According to HSE06, a (001)-oriented film of Ag4Cu (approximately 9 Å thick, {111} in cubic notation, with lithium replacing the outermost silver) has a work function of 3.59 eV.
According to HSE06, nickel-site chromium in hexagonal perovskite BaNiO3 (on 1 of 6 sublattice sites) has a calculated maximum bandgap in the neighbourhood of the Fermi energy of 2.769 eV, a calculated HOMO-LUMO gap of 2.769 eV, a total magnetization of the cell of 2 μ_B and a highest spin moment of any atom of 1.736 μ_B.
According to r²SCAN, N substituting for S (site 2 of 2) in CsScS2 (space group R3m) (1 in 14) has a calculated maximum bandgap in the neighbourhood of the Fermi energy of 2.268 eV and a calculated HOMO-LUMO gap of 0.000 eV.
At the LDA level, IrN2 (space group P21/c) shows a formation energy from the elements of -0.37 eV per atom.
According to HSEsol, CsK2Br3 (space group I4/mmm) has a K_0 of 14 GPa.
According to r²SCAN+D3(BJ), Ba3SiS5 (space group P-43m) has a CBM effective mass of 0.65 mₑ.
According to HSE06+D3, a sheet of HRhS2 (space group Pmn21) (2 layers) has a vertical distance between the top and bottom atoms of 13.96 angstrom and a mean interlayer spacing ⟨d⟩ of 7.859 angstrom.
According to GGA-PBEsol, Ta5W4Mo (space group P4/mmm) has a DOS within ~0.4 eV of E_F of 0.734 states/eV per atom.
According to GGA-PBEsol, LaYO3 (space group P-6m2) has a calculated band-gap energy of 1.75 eV.
At the BEEF-vdW level, a Sr2CoReO6(010) slab (space group P21/c) (slab thickness = 11.0 Å) (remark: not the ground state; doubtful) shows a highest spin moment of any atom of 2.325 μ_B.
According to HSE06, Ti6PdSb (space group Pm-3) has a K_0 of 139 GPa.
According to r²SCAN, SrRh3Zn2 (space group P6/mmm) has an elastic tensor component C33 of 234.5 GPa, an elastic tensor component C44 of 60.33 GPa, a Poisson's ratio (Voigt–Reuss–Hill average) of 0.317, a longitudinal sound velocity v_l (polycrystalline) of 4.857 km/s, a v_t (polycrystal) of 2.514 km/s and a Debye temperature derived from elastic moduli of 323.4 K.
At the LDA level, a neutral sulfur-on-silver antisite in AgCuPS4 (space group I-4) (35 atoms/cell) shows a DOS within ~0.4 eV of E_F of 0.496 states/eV per atom.
At the r²SCAN level, copper-site calcium in AuCu I (on 1 of 16 sublattice sites) shows a ΔE_sub of -0.65 eV.
According to HSE06, selenium-site arsenic (4-fold site) in CuBSe2 (space group C2/m) (on 1 of 16 sublattice sites) (remark: doubtful: it includes the strain energy of another functional's geometry) has a ΔE_sub of 1.05 eV.
At the BLYP level, a Ta3WMo8(001) slab (space group Immm) (slab thickness = 9.5 Å) (remark: doubtful: it includes the strain energy of another functional's geometry) shows a surface formation energy of 2.79 J/m^2.
According to optB86b-vdW, Al4ZrSiO10 (space group Amm2) (remark: doubtful: it includes the strain energy of another functional's geometry) has an energy relative to the composition-weighted average of Al2SiO5 and Al2ZrO5 in their Cmcm forms of 21.17 meV per atom.
According to GGA-PBEsol, the (100) surface of In2GaAlTe4 (space group C2) (7.0 Å film) has a calculated band-gap energy of 0.98 eV.
According to LDA, NbPd3 (space group P63/mmc) has a DOS within ~0.4 eV of E_F of 0.545 states/eV per atom.
At the r²SCAN level, GaAl4N5 (space group I-4) shows a formation energy from the elements of -1.47 eV per atom.
At the SG4 level, a neutral gallium-on-yttrium antisite (next to 1 Ga, 12 Ni and 3 Y) in Y3Ni8Ga (space group Cm) (36 atoms/cell) shows a DOS within ~0.4 eV of E_F of 0.821 states/eV per atom.
At the r²SCAN level, gold-site palladium (site 2 of 5) in TiAu9 (space group C2/m) (on 1 of 27 sublattice sites) shows a DOS within ~0.4 eV of E_F of 0.452 states/eV per atom.
According to HISS, a neutral C vacancy in Ni6In2C (space group Fm-3m) (36-atom cell) has a DOS within ~0.4 eV of E_F of 0.294 states/eV per atom.
According to N12, HgZnSTe (space group Cm) has a formation energy from the elements of -0.26 eV per atom.